Simulation summary

Crystal  System  Method  Remark  Result
the aqueous cleavage of the Si-H bond of Si(GeH3)F2-H (a cluster model of SiGe) by F⁻  3 further explicit waters, etchant at 1 mol/L, associative path  r2SCAN-D4/SMD//B3LYP-D4  this method missed its lab check  ΔG‡ at 25 °C (maximum rise in G from the reactants or any prior minimum) 66.6 kJ/mol; log₁₀(k<sub>TST</sub>/s⁻¹) per bond (25 °C, [etchant] = 1 M) 1.1
Si-C bond breaking by acid hydrolysis (H<sub>3</sub>O⁺, aqueous) in the Si(OSiH<sub>3</sub>)(OH)<sub>2</sub>-CH<sub>3</sub> cluster model of a low-dielectric-constant organosilicate  3 more waters included explicitly, 1 mol dm⁻³ etchant, proceeds dissociatively  ωB97M-V/C-PCM//B3LYP-D4  this method missed its lab check; probably too high, as the hydronium must stay beside the bond  ΔG‡ at 25 °C (maximum rise in G from the reactants or any prior minimum) 174.2 kJ/mol; log₁₀(k<sub>TST</sub>/s⁻¹) per bond (25 °C, [etchant] = 1 M) -17.7
Si–F bond scission via acid hydrolysis with H<sub>3</sub>O⁺(aq) in the post-halogen-etch silicon model cluster SiH(SiH<sub>3</sub>)<sub>2</sub>–F  explicit solvation by 3 further H2O, 1 mol dm⁻³ etchant, by an associative mechanism  ωB97M-V/C-PCM//B3LYP-D4  this method missed its lab check; probably too high, as the hydronium must stay beside the bond  ΔG‡ at 25 °C (maximum rise in G from the reactants or any prior minimum) 91.8 kJ/mol; log₁₀(k<sub>TST</sub>/s⁻¹) per bond (25 °C, [etchant] = 1 M) -3.3
the aqueous cleavage of the Zr-O bond of Zr(OH)3-OZr(OH)3 (a cluster model of ZrO2) by OH⁻  3 further explicit waters, etchant at 1 mol/L, hydrolysis  PBE0-D3(BJ)/SMD//B3LYP-D4  this method missed its lab check; the metal has fewer neighbors than in many solids, so may react far more easily than its film; the metal may hold too few waters; ωB97M-V's barriers on metals are below measured ones; forms with a further bridge, which can be much lower, were left out  ΔG‡ at 25 °C (maximum rise in G from the reactants or any prior minimum) 40.2 kJ/mol; log₁₀(k<sub>TST</sub>/s⁻¹) per bond (25 °C, [etchant] = 1 M) 5.8
aqueous-phase reaction of Ge(OH)<sub>3</sub>-OH with HF and H<sub>3</sub>O⁺ that breaks the Ge–O bond  3 extra explicit H2O, [preassociated etchant] = 1 M, associative mechanism  PBE0-D3(BJ)/SMD//B3LYP-D4  this method missed its lab check  ΔG‡ at 25 °C (maximum rise in G from the reactants or any prior minimum) 38.1 kJ/mol; log10 of the Eyring rate constant per bond (s⁻¹) at 25 °C and 1 M preassociated etchant 6.1
Si–H bond cleavage by H2O in the Si(GeH<sub>3</sub>)(SiH<sub>3</sub>)(OH)–H cluster model of SiGe in aqueous solution  competing associative path, not the lowest found, 3 extra explicit waters, pure water  r2SCAN-D4/SMD//B3LYP-D4  this method missed its lab check; a structure keeps a stray imaginary mode  ΔG‡ at 25 °C (maximum rise in G from the reactants or any prior minimum) 83.3 kJ/mol
the aqueous cleavage of the Si-O bond of Si(OH)2-O in the ring Si(OH)2O(SiH2O)4 (a cluster model of SiO2) by OH⁻  3 further explicit waters, etchant at 1 mol/L, associative path  PBE0-D3(BJ)/SMD//B3LYP-D4  this method missed its lab check  ΔG‡ at 25 °C (maximum rise in G from the reactants or any prior minimum) 68.4 kJ/mol; log₁₀(k<sub>TST</sub>/s⁻¹) per bond (25 °C, [etchant] = 1 M) 0.8
Si-O bond breaking (Sn silicate cluster: Si(OH)<sub>3</sub>-OSn(OH)<sub>3</sub>, attacking species: H2O, assisting species: H<sub>3</sub>PO<sub>4</sub>, solvent: water)  microsolvated by 3 extra waters, 1 mol/L etchant, associative route, not the most favorable path found  ωB97M-V/C-PCM//B3LYP-D4  this method missed its lab check; the metal has fewer neighbors than in many solids, so may react far more easily than its film; the metal may hold too few waters; forms with a further bridge, which can be much lower, were left out  ΔG‡ at 25 °C (maximum rise in G from the reactants or any prior minimum) 59.1 kJ/mol
cleavage of the Si–Si bond in the Si cluster model Si(SiH<sub>3</sub>)<sub>2</sub>(OH)-SiH<sub>3</sub> by aqueous F⁻  microsolvated by 4 extra waters, 1 mol/L etchant, associative route, not the most favorable path found  ωB97M-V/C-PCM//B3LYP-D4  this method missed its lab check  ΔG‡ at 25 °C (maximum rise in G from the reactants or any prior minimum) 63.5 kJ/mol
the aqueous cleavage of the Si-N bond of Si(NH2)2(OH)-NHSiH3 (a cluster model of silicon nitride) by acid hydrolysis with H3O⁺  3 further explicit waters, etchant at 1 mol/L, an alternative to the lowest path found, associative path  r2SCAN-D4/SMD//B3LYP-D4  this method missed its lab check; ωB97M-V's Si-N barriers are far below those from measured etch rates  ΔG‡ at 25 °C (maximum rise in G from the reactants or any prior minimum) 61.3 kJ/mol
ethylenediamine-mediated hydrolysis of the organosilicate low-k model compound Si(CH<sub>3</sub>)<sub>3</sub>–OSiH<sub>3</sub> at its Si–O bond in aqueous medium  explicit solvation by 3 further H2O, 1 mol dm⁻³ etchant, by an associative mechanism  LC-ωPBE-D3(BJ)/SMD//B3LYP-D4  this method missed its lab check  ΔG‡ at 25 °C (maximum rise in G from the reactants or any prior minimum) 88.7 kJ/mol; log₁₀(k<sub>TST</sub>/s⁻¹) per bond (25 °C, [etchant] = 1 M) -2.7
wet-etch step in which HF in water breaks the Si-Ge bond of the SiGe cluster model Si(OH)<sub>3</sub>-GeH<sub>3</sub>  explicit solvation by 3 further H2O, 1 mol dm⁻³ etchant, by an associative mechanism  ωB97M-V/SMD//B3LYP-D4  this method missed its lab check; ωB97M-V's barriers for Ge and SiGe are far above those from measured etch rates  ΔG‡ at 25 °C (maximum rise in G from the reactants or any prior minimum) 53.5 kJ/mol; log₁₀(k<sub>TST</sub>/s⁻¹) per bond (25 °C, [etchant] = 1 M) 3.4; log_10 of the per-bond second-order Eyring rate constant (M⁻¹ s⁻¹) at 25 °C in the dilute limit 3.4